Computed values

When Ga₁₉P₇Se₁₃ in Cm is calculated with r2SCAN, static, by perturbation theory, the powder average of the second-order non-linear coefficient d at zero frequency is 56.09 pm/V and the max. static d_eff (all polarizations parallel) is 117.97 pm/V. When NaC₅AsO in R3m is calculated with r2SCAN, static, by perturbation theory, the powder average of the second-order non-linear coefficient d at zero frequency is 12.42 pm/V and the max. static d_eff (all polarizations parallel) is 27.10 pm/V. When MgSiXe₄F₁₄ in I4 is calculated with r2SCAN, static, by perturbation theory, the powder average of the second-order non-linear coefficient d at zero frequency is 1.93 pm/V and the max. static d_eff (all polarizations parallel) is 4.31 pm/V. When AgCdBS3 in Cc is calculated with r2SCAN, static, by perturbation theory, the powder average of the second-order non-linear coefficient d at zero frequency is 28.69 pm/V and the max. static d_eff (all polarizations parallel) is 55.00 pm/V. When Cd2SiTe4 in Pc is calculated with r2SCAN, static, by perturbation theory, the powder average of the second-order non-linear coefficient d at zero frequency is 53.42 pm/V and the max. static d_eff (all polarizations parallel) is 106.12 pm/V. When InAlSe₃ in Cmc2₁ is calculated with r2SCAN, static, by perturbation theory, the powder average of the second-order non-linear coefficient d at zero frequency is 14.55 pm/V and the max. static d_eff (all polarizations parallel) is 21.86 pm/V. When CuCdBS₃ in Cc is calculated with r2SCAN, static, by perturbation theory, the powder average of the second-order non-linear coefficient d at zero frequency is 23.15 pm/V and the max. static d_eff (all polarizations parallel) is 33.64 pm/V. When Cs2AlTi2BO8 in Pna21 is calculated with r2SCAN, static, by perturbation theory, the powder average of the second-order non-linear coefficient d at zero frequency is 2.84 pm/V and the max. static d_eff (all polarizations parallel) is 5.68 pm/V. We ran r2SCAN, static, by perturbation theory on ZnGeS₂ in P3m1 and found that its powder average of the second-order non-linear coefficient d at zero frequency is 52.21 pm/V and its max. static d_eff (all polarizations parallel) is 68.13 pm/V. We ran r2SCAN, static, by perturbation theory on (PH₄)Cl·3HF in P1 and found that its powder average of the second-order non-linear coefficient d at zero frequency is 1.37 pm/V and its max. static d_eff (all polarizations parallel) is 2.35 pm/V. We ran r2SCAN, static, by perturbation theory on Rb₂TeSeS in Cc and found that its powder average of the second-order non-linear coefficient d at zero frequency is 257.73 pm/V and its max. static d_eff (all polarizations parallel) is 569.28 pm/V. When Na₄Li₃Mo₃O₁₂Cl in P-43n is calculated with r2SCAN, static, by perturbation theory, the powder average of the second-order non-linear coefficient d at zero frequency is 0.64 pm/V and the max. static d_eff (all polarizations parallel) is 0.87 pm/V. We ran r2SCAN, static, by perturbation theory on Hg₂AsF₆ in P321 and found that its powder average of the second-order non-linear coefficient d at zero frequency is 4.70 pm/V and its max. static d_eff (all polarizations parallel) is 6.81 pm/V. When behoite (Be(OH)₂) is calculated with r2SCAN, static, by perturbation theory, the powder average of the second-order non-linear coefficient d at zero frequency is 0.02 pm/V and the max. static d_eff (all polarizations parallel) is 0.02 pm/V.